Simulation summary

nickel (Ni) (Fm-3m, cubic), adsorbed atomic S on the (111) surface, S adsorbed at the close-packed B step (triangular microfacet), coordinated to 1 Ni at its base, 2 at its upper edge and 2 in the terrace, one adsorbate every 7.3 Å along the step, unreconstructed stepped (332) with 11.3 Å wide terraces | r2SCAN+rVV10 on rescaled PBEsol geometries (remark: not checked against measurements; a single point with large forces left, so relaxing it would change the energy) | energy relative to the most stable terrace site -0.36 eV
copper (Cu) (Fm-3m, cubic), adsorbed atomic H on the (111) surface, stepped (557) surface, no reconstruction, close-packed A steps separated by 12.4 Å terraces, H adsorbed every 7.6 Å along the step in a threefold hcp site formed by 2 edge and 1 terrace Cu atoms | r2SCAN+rVV10 on rescaled PBEsol geometries (remark: not checked against measurements) | energy relative to the most stable terrace site -0.08 eV
ruthenium (Ru) (P63/mmc, hexagonal), adsorbed atomic N on the (0001) surface, (01-19) vicinal slab, no reconstruction, alternating A/B steps, avg. terrace width 10.5 Å, coverage: 1 N per 8.1 Å of step, site: hcp at B step (close-packed, triangular microfacet), N-Ru bonds: 1 edge + 2 terrace | PBEsol (remark: not checked against measurements) | energy relative to the most stable terrace site 0.31 eV
silver (Ag) (Fm-3m, cubic), adsorbed atomic Cl on the (111) surface, Cl adsorbed at the close-packed B step (triangular microfacet) of unreconstructed stepped (332) with 13.2 Å wide terraces, coordinated to 2 edge Ag, one adsorbate every 8.6 Å along the step | RPBE on rescaled PBEsol geometries (remark: not checked against measurements) | energy relative to the most stable terrace site -0.21 eV
platinum (Pt) (Fm-3m, cubic), adsorbed atomic O on the (111) surface, non-reconstructed (332) vicinal, 12.8 Å terraces separated by close-packed type-B steps with triangular microfacets, O occupying fcc step sites 8.3 Å apart along the step, each binding 2 Pt on the step edge and 1 in the terrace | r2SCAN+rVV10 on rescaled PBEsol geometries (remark: not checked against measurements) | energy relative to the most stable terrace site -0.23 eV
Mo (Im-3m), adsorbed atomic C on the (110) surface, unreconstructed, with the step along [1-11], on the vicinal (5 4 -1) surface with terraces 11.5 Å wide, one C per 8.1 Å of step, with C at the step, bonded to 2 Mo of the step's edge and 2 Mo of the terrace | r2SCAN+rVV10 on rescaled PBEsol geometries (remark: not checked against measurements) | energy relative to the most stable terrace site 0.07 eV
rhodium (Rh) (Fm-3m, cubic), adsorbed atomic O on the (111) surface, O adsorbed at the close-packed B step (triangular microfacet) of unreconstructed stepped (332) with 12.3 Å wide terraces, coordinated to 2 edge Rh, one adsorbate every 8.0 Å along the step | r2SCAN+rVV10 on rescaled PBEsol geometries (remark: not checked against measurements; run without spin, though the metal is nearly magnetic) | energy relative to the most stable terrace site -0.12 eV